With ωB97M-V/SMD//B3LYP-D4, we obtain for the third transition state in the aqueous cleavage of the Si-C bond of SiF3-CF3 (a cluster model of a low-k film, as made or after a plasma) by F⁻ (3 further explicit waters, etchant at 1 mol/L, associative path; at this point: Si-C breaks and H transfer) a Si(central)–C(leaving) Wiberg index of 0.14, a q_IAO(central Si) of 2.03 e and an IAO charge on the leaving C of 0.42 e. With ωB97M-V/SMD//B3LYP-D4, we obtain for the second transition state in the aqueous cleavage of the Si-C bond of Si(OH)2-CH2 in the ring Si(OH)2CH2(SiH2CH2) (a cluster model of SiC or SiCO) by HF2⁻ (3 further explicit waters, etchant at 1 mol/L, associative path; at this point: Si-C breaks and 2 H transfers) a Si(central)–C(leaving) Wiberg index of 0.24, a q_IAO(central Si) of 1.80 e and an IAO charge on the leaving C of -1.23 e.